DFT (r2SCAN) gives ScIr3Si7 (R-3c, No. 167) a formation energy of -0.71 eV per atom.

hybrid DFT (HSE06) predicts that BaLa2S4 (I-42d) has a net spin moment of 0.00 μ_B/atom.

hybrid DFT (HSE06) predicts that ScAlTe3 (Cmc21, No. 36) has a calculated Eg of 1.37 eV.

derived from the RPA on the spins' coupling (on r²SCAN+U's orbitals) predicts that HfV2O6 (P42/mnm, No. 136) has a RPA stabilization energy of the lowest antiferro- or ferrimagnetic order over FM of -6 meV per magnetic atom.